Computed values

AgPtNb$_{6}$ (Pm-3, no. 200)
functional: GGA-PBEsol
density of states within about 0.4 eV of the Fermi energy: 1.053 states/eV per atom

Ga$_{4}$InAs$_{4}$Sb (Imm2, no. 44), (100) slab, t$_{film}$ = 4.1 Å
functional: GGA-PBEsol
E$_{vac}$ − E$_{CBM}$: 3.95 eV

SnPb$_{3}$S$_{4}$ (C2/m, no. 12), (010) slab, t$_{film}$ = 4.1 Å
functional: r2SCAN+SOC
remark: doubtful: it includes the strain energy of another functional's geometry
E$_{surf}$: 0.15 J/m2

Si$_{5}$C$_{3}$ (P3m1, no. 156)
functional: DFT-LDA
density of states within about 0.4 eV of the Fermi energy: 0.209 states/eV per atom

WIrO$_{5}$ (Amm2, no. 38), neutral vacancy on the O sublattice (next to 1 Ir and 1 W), simulation box of 28 atoms
functional: r²SCAN
average outward relaxation of the first-neighbor shell around the defect: 0.362 Å
largest displacement magnitude among host-lattice atoms: 0.829 Å

ZrRhSb (F-43m), Pb substituting for Sb, 12.5% Pb
functional: LAK
computed largest eigenvalue gap in the neighborhood of the Fermi level: 1.368 eV
computed energy gap between occupied and unoccupied states: 0.000 eV

InAuPdY (F-43m, no. 216), neutral vacancy on the Pd sublattice, 32-atom supercell, referenced to the pure elements
functional: MACE-MPA-0 (machine-learned potential)
formation enthalpy: 0.98 eV

SnSiGe$_{2}$ (P-4m2, no. 115), Pb substitutional on Si (site 2 of 2), 1 of 6 replaced
functional: DFT-LDA
ΔE$_{sub}$: 0.34 eV